Calculations on a (11-20)-oriented Ca2NiCu surface (R3m, no. 160) (6.1 Å film) with WC yield a density of states N(E) averaged over approximately EF ± 0.2 eV of 0.699 states/eV per atom.
With r2SCAN, we obtain for ScIn6AlN8 (C2/m, no. 12) a cell parameter a of 21.19 Å, a unit-cell edge length b of 3.232 Å and a length of lattice vector c of 5.597 Å.
Calculations on a Sb atom occupying a Se lattice site in a sheet of CrSeBr (1 in 12) with HSE06 yield a substitution energy E_sub of 2.37 eV.
Calculations on Cu4Ag4Al (Cm, no. 8) with r2SCAN yield a density of states N(E) averaged over approximately EF ± 0.4 eV of 0.295 states/eV per atom.
Calculations on a (10-10)-oriented LaScNi2Ga2 surface (P-3m1, no. 164) (14.7 Å film) with SOGGA (remark: doubtful: it includes the strain energy of another functional's geometry) yield a surface energy per unit area of 1.64 J/m^2.
With r2SCAN, we obtain for Sc4Zr3TiCo8 (Pm-3m, no. 221) (remark: doubtful) an E_f of -0.36 eV per atom.
With rSCAN, we obtain for a C atom occupying a N lattice site (site 1 of 4) in GaAl4BN6 (P3, no. 143) (1 in 18) (remark: doubtful: it includes the strain energy of another functional's geometry) a substitution energy E_sub of 5.05 eV.
Calculations on a (100)-oriented film of Pt8Al (about 8 Å thick ({110} on the underlying cubic axes), with Ni for the outermost Pt) with PBEsol yield a magnetic moment per atom of 0.32 μB/atom.
With PET-OMat-S (machine-learned potential), we obtain for LaB2C (R-3m, no. 166) an average volume per atom of 12.8 Å³/atom.
With r2SCAN, we obtain for a Se atom occupying a S lattice site (4-fold site) in Ir3S8 (R-3, no. 148) (1 in 24) a density of states N(E) averaged over approximately EF ± 0.4 eV of 0.250 states/eV per atom.
Calculations on a (10-11)-oriented HfPt2O6 surface (P-31m, no. 162) (12.5 Å film) with HISS yield an E_vac − E_VBM of 7.75 eV.
Calculations on CeHg (Pm-3m, no. 221) with PBEsol yield a density of states N(E) averaged over approximately EF ± 0.2 eV of 5.098 states/eV per atom, an average band velocity magnitude at EF of 0.911 10⁵ m/s, a spin polarization near EF of 81.09 % and a maximum site-projected spin moment of 0.979 Bohr magnetons.
Calculations on a (100)-oriented Zr8Au surface (I4/mmm, no. 139) (19.1 Å film) with HISS yield a density of states N(E) averaged over approximately EF ± 0.2 eV of 0.735 states/eV per atom.
With HSE06+D3, we obtain for a free-standing 2D crystal of Pd3V2S8 (P-3m1, no. 164) (2 layers) a calculated band gap of 2.42 eV.
With SevenNet-0 (machine-learned potential), we obtain for a neutral Cs vacancy in elpasolite Cs2NaBiF6 (Fm-3m) (30-atom cell, from the pure elements) a formation energy of 3.98 eV.
With rev-vdW-DF2, we obtain for a neutral Te vacancy defect in Pd2NiTe6 (P-31m, no. 162) (27-atom cell) a density of states N(E) averaged over approximately EF ± 0.4 eV of 0.533 states/eV per atom.